{"compound": "MgRu2Sc3", "space_group": "P4/mmm, #123", "method": "GGA-PBEsol", "average energy of a set of vacancies [eV]": 1.94}
{"compound": "InAsSe", "space_group": "Pbam", "method": "DD-RSH-CAM with spin-orbit coupling", "calculated DD-RSH-CAM minimum direct gap minus fundamental gap [eV]": 0.14}
{"compound": "Cd4BeS5", "space_group": "I-4", "method": "DD-RSH-CAM with spin-orbit coupling", "calculated electronic band gap [eV]": 3.15}
{"compound": "Ir32N", "space_group": "P-43m", "system": "no spin", "method": "r²SCAN", "E_form [eV per atom]": 0.08}
{"compound": "CoNi", "space_group": "R-3m", "system": "(0001) surface", "method": "r²SCAN", "surface energy [J/m2]": 2.21}
{"compound": "zinc cyanamide (ZnCN2)", "space_group": "R-3m, #166", "method": "r²SCAN", "density [g/cm3]": 4.13, "ΔE vs. competing phases [meV per atom]": 52, "cohesive energy per atom [eV per atom]": 4.75}
{"compound": "CuNi7O48Ta16", "space_group": "P-1, #2", "method": "r2SCAN+U", "volume per atom [Å³/atom]": 11.3}
{"compound": "ScCu5Ga7", "space_group": "Imm2", "system": "(001) surface", "method": "RPBE", "remark": "on the ScGa4 side of (001), C next to Sc, H to Ga and Sc", "DFT-RPBE CH4 dissociation barrier starting from the gas-phase molecule [eV]": 1.549, "RPBE transition-state energy for CH4 dissociation [eV]": 1.55, "final-state energy EFS for CH4 dissociation (adjacent fragments, RPBE) [eV]": 1.37}
{"compound": "Ba7KO32W8", "space_group": "I-4, #82", "method": "r²SCAN", "E_form [eV per atom]": -2.75}
{"compound": "CoGeMo", "space_group": "Pnma, #62", "method": "r²SCAN", "E_form [eV per atom]": -0.07}
{"compound": "CoFe6Ge", "space_group": "R-3m, #166", "method": "r²SCAN", "net spin moment [μB per atom]": 2.15}
{"compound": "Ag24F8S7Se", "space_group": "R3, #146", "method": "r²SCAN", "calculated electronic band gap [eV]": 0.45}
{"compound": "La5Ga", "space_group": "C2/m", "system": "(101) surface", "method": "r²SCAN", "surface energy [J/m2]": 0.68}
{"compound": "indium gallium zinc oxide (ZnInGaO4)", "space_group": "R3m, #160", "method": "r²SCAN", "density [g/cm3]": 6.37, "ΔE vs. competing phases [meV per atom]": 23, "cohesive energy per atom [eV per atom]": 4.43, "measured": "ZnInGaO4 (R-3m): density 6.1 g/cm³ (single crystal, epitaxial film, X-ray reflectivity)"}
{"compound": "BaCd11", "space_group": "I4_1/amd, #141", "method": "r²SCAN", "net spin moment [μB per atom]": 0.00}
{"compound": "In2O7V2", "space_group": "C2/m, #12", "method": "r2SCAN+rVV10", "Wulff shape elongation": 1.088, "flatness of the Wulff polyhedron": 1.03, "Wulff area fraction of the main facet family [%]": 22, "mean surface energy of the equilibrium morphology [J/m2]": 1.05, "E_f of a 5 nm nanoparticle [eV per atom]": -2.189}
{"compound": "IrMn3", "space_group": "P6_3/mmc, #194", "method": "r²SCAN", "net spin moment [μB per atom]": 1.00}
{"compound": "MgZn2-type Ni2U (10-12) surface", "method": "r²SCAN", "WF [eV]": 3.01}
{"compound": "FeH4KO14P4", "space_group": "P-1, #2", "method": "r2SCAN+rVV10", "modulus of rigidity [GPa]": 25, "E [GPa]": 63}
{"compound": "Rb2Sn(OH)6", "space_group": "R-3", "method": "r2SCAN+rVV10", "density [g/cm3]": 3.93, "ΔE vs. competing phases [meV per atom]": -29, "cohesive energy per atom [eV per atom]": 3.90}
{"compound": "Ba3O8Sb2", "space_group": "R-3m, #166", "method": "HSE", "n-type Fermi surface complexity factor Nv*K* from HSE06": 1, "HSE06 electron effective mass along the lightest direction [m_0]": 0.38, "me* (HSE06, heaviest direction) [m_0]": 0.45, "minimum vertical separation between the two lowest conduction bands near the CBM (HSE06) [eV]": 1.06, "assured electron complexity factor (HSE06)": 1, "assured HSE06 electron DOS effective mass [m_0]": 0.42}
{"compound": "Sr20Au7InO32", "space_group": "I-42m", "method": "r2SCANh", "calculated electronic band gap [eV]": 2.83}
{"compound": "malayaite (CaO5SiSn)", "method": "r2SCAN+rVV10", "density [g/cm3]": 4.57, "ΔE vs. competing phases [meV per atom]": -7, "cohesive energy per atom [eV per atom]": 5.91, "measured": "density 4.3 g/cm³ (malayaite)"}
{"compound": "BaIrZn2", "space_group": "Cmcm", "system": "(100) surface", "method": "the study of adsorption in HSE06 (starting from r2SCAN's structures)", "HSE06-calculated carbon adsorption energy ΔE_C [eV]": 3.14, "HSE06-calculated oxygen adsorption energy ΔE_O [eV]": -0.79, "difference in adsorption energies (C minus O) at the HSE06 level [eV]": 3.936}
{"compound": "pyrochlore yttrium ruthenate", "system": "Si interstitial (Si_i)", "method": "r²SCAN", "single-atom silicon binding energy in the host [eV]": 1.15, "partial atomic volume of a single added Si atom [Å^3]": 13.3, "net cell magnetic moment change ΔM for one added Si atom [Bohr magnetons]": 2}
{"compound": "CInTi2 MAX phase", "method": "r2SCAN+rVV10", "net spin moment [μB per atom]": 0.00}
{"compound": "NbRu3", "space_group": "P6_3/mmc, #194", "method": "r²SCAN", "average energy of a set of vacancies [eV]": 2.17}
{"compound": "Co2Fe13", "space_group": "C2/m, #12", "method": "r²SCAN", "volume per atom [Å³/atom]": 11.6}
{"compound": "(NH4)2Mg3(SO4)3(OH)2·2H2O", "space_group": "Cmc2_1, #36", "method": "r2SCAN+U, scaled to measurement", "Mn²⁺ emission energy (r2SCAN+U) [eV]": 1.98}
{"compound": "GeSc4Se3", "space_group": "R-3m, #166", "method": "r2SCAN+rVV10", "density [g/cm3]": 4.97, "ΔE vs. competing phases [meV per atom]": 41, "cohesive energy per atom [eV per atom]": 5.28, "DOS(EF) [per eV per atom]": 0.40}
{"compound": "Sc8TcSi7O28", "space_group": "Cm", "method": "r2SCAN0", "E_form [eV per atom]": -3.39}
{"compound": "C12Rh5Y8", "space_group": "C2/m, #12", "method": "r²SCAN", "modulus of rigidity [GPa]": 62, "E [GPa]": 159}